{"formula": "the reaction Ta(N(CH3)2)* + H* → Ta* + HN(CH3)2* on Si-terminated TaSi2(10-12)", "xc": "optB88-vdW//rev-vdW-DF2", "remark": "the same calculation in rev-vdW-DF2 missed its lab check; the saddle is only one stage's, and another may be higher; DFT didn't follow the whole path", "activation barrier with respect to the separately adsorbed reactants [eV]": 1.85}
{"formula": "gas-phase reaction GeH3(NHtBu) → GeH3(NH2) + Me2C=CH2", "xc": "PBE0-D3(BJ)", "imaginary frequency of the transition state (absolute value) [cm^-1]": 1074, "d(C-H) of the breaking bond in the transition state [angstrom]": 1.723, "d(N-C) of the breaking bond in the transition state [angstrom]": 1.626, "d(N-H) of the forming bond in the transition state [angstrom]": 1.130}
{"formula": "the gas-phase dissociative electron attachment e⁻ + VO(OMe) → V(OMe) + O⁻", "xc": "ωB97M-V//ωB97X-D3(BJ)", "remark": "not checked against measurements; unsure, as CCSD(T) disagrees", "thermochemical onset at 0 K [eV]": 4.89}
{"formula": "amorphous indium gallium zinc oxide with an atomic ratio of In:Ga:Zn = 3:1:2", "case": "O atom (bonded to 2 In and 1 Ga; 2.95 Å from the defect) at an O vacancy holding one H (charge -1; as H on metal; the missing O was bonded to 4 In; nearest metals In at 1.9 Å, In at 2.0 Å, In at 2.3 Å, In at 2.3 Å and Ga at 3.5 Å)", "xc": "HSE06 on r2SCAN geometries", "remark": "such values missed their lab check; a learned potential made the glass; metals trap two of the electrons, and in HSE06 such forms are almost never as stable as charge +1", "¹⁷O quadrupole coupling constant (C_Q) [MHz]": 5.11}
{"formula": "clean (0001) facet of Ru", "case": "reaction [C5H6O2]H* + Hf(NEtMe)4 → [C5H6O2]Hf(NEtMe)3* + HNEtMe (Hf(NEtMe)4 = tetrakis(ethylmethylamido)hafnium) at a full inhibitor layer of acetylacetone (enol) (bound by Hacac → C5H7O2* + ½ H2; 2.5 per nm²), simulation cell cross-section 1.57 nm²", "xc": "r2SCAN+rVV10", "remark": "not checked against measurements; the top may be a constrained point on the way into the layer", "transition-state energy relative to the separated reactants [eV]": -0.42, "Ea from the adsorbed state [eV]": 0.73}
{"formula": "a-Al2O3 slab with 7.2 surface OH per nm²", "case": "reaction CH3S* + H* → MeSH at a full inhibitor layer of methanethiol (bound by MeSH + OH* → CH3S* + H2O; 4.5 per nm²), simulation cell cross-section 1.11 nm²", "xc": "transition-state theory on rev-vdW-DF2//r2SCAN+rVV10", "remark": "r2SCAN+rVV10 missed its lab check on layers' densities and losses; one patch of a glass that a learned potential made; the slab has a lower form; with estimated vibrations", "EA (Arrhenius) for volatile product desorption at 250 °C [eV]": 0.93, "log10 k_des (k_des in s⁻¹) for the gaseous product at 250 °C": 8.0}
{"formula": "RP-phase Sr2TiO4 co-doped with 2 La at the Sr site and 2 Sc at the Ti site per 4 f.u.", "case": "lowest arrangement found, stress-free, space group Pc, the ideal Ruddlesden-Popper cell's axes a ≤ b, single domain at 0 K and fixed strain", "xc": "LDA", "remark": "the same calculation in r2SCAN+rVV10 missed its lab check", "differential permittivity along b averaged over fields from −1 to +1 MV/cm": 28.1, "ΔPb at 1 MV/cm (stiffer polarity) [μC/cm²]": 2.40, "ESD at 1 MV/cm along b (stiffer bias polarity) [J/cm³]": 1.19, "P_ind along b at 1 MV/cm (softer field polarity) [μC/cm²]": 2.40, "energy-storage density W at E = 1 MV/cm (E ∥ b, softer polarity) [J/cm³]": 1.20}
{"formula": "gaseous Te(OH)(OMe)⁺", "case": "doublet, cation of: hydroxo(methoxo)tellurium", "xc": "ωB97X-D3(BJ)", "q_Hirshfeld(Te) [e]": 0.91, "Hirshfeld charge on the OH ligand [e]": 0.01, "Hirshfeld charge on the methoxy ligand [e]": 0.08, "Hirshfeld ρs(Te)": 0.72, "sum of Hirshfeld spin populations on O and H of the hydroxo ligand": 0.11, "Hirshfeld ρ_spin(OCH₃)": 0.17}